With PBEsol, we obtain for the band of the rock of CH3 bonded to C (2 modes per cell) at the reacting site before the step Et* + H* → C2H6 (earlier: C2H6 dissociates at a bond to H) on bare Ru(0001) surface (1.0 nm² cell) (remark: not checked against measurements) an absolute IR intensity A per cell (E-field perpendicular to the surface) of 1.0 km/mol. Calculations on the band of the Si-H stretch of SiH bonded to three Si (the higher in wavenumber of 2 such; one mode per cell) at the reacting site after the step SiH3CH3(g) → SiH3* + CH3* (at two bonded surface atoms (bare Si and bare Si)) on otherwise H-covered Si(110) (1.3 nm² cell) with r2SCAN+rVV10 (remark: not checked against measurements; the product may have lower forms) yield an absolute IR intensity A per cell (E-field perpendicular to the surface) of 7.4 km/mol. With rev-vdW-DF2, we obtain for the band of the N-H stretch of weakly hydrogen-bonded NH bonded to Hf and Si (one mode per cell) at the reacting site after the step N-Hf(NH2)(NEtMe)2* + NH3 → N-Hf(NH2)2(NEtMe)* + HNEtMe (earlier: Hf(NEtMe)4 binds at N-H and loses NEtMe as HNEtMe, then NH3 replaces the grafted group's NEtMe with NH2, releasing HNEtMe) on β-Si3N4(0001) with 6.0 NH2 and 6.0 NH per nm² (1.5 nm² cell) (remark: not checked against measurements; the product may have lower forms) an absolute IR intensity A per cell (E-field perpendicular to the surface) of 2.8 km/mol. Calculations on the band of the antisymmetric C-H stretch of CH3 bonded to Al (10 modes per cell) at the reacting site after the step O-SiMe3* + Al2Me6 → O-Al2Me5* + SiMe4 (earlier: SiMe3(NMe2) binds at O-H and loses NMe2 as HNMe2) on hydroxylated α-Al2O3(0001) with a bridging OH density of 15.3 nm⁻² (1.4 nm² cell) with r2SCAN+rVV10 (remark: not checked against measurements; the product may have lower forms) yield an absolute IR intensity A per cell (E-field perpendicular to the surface) of 32 km/mol.